First-principles data

## LiLaTiO4 (P4/nmm), (100) surface, 3.8 Å film
PBE results
electron affinity: 2.41 eV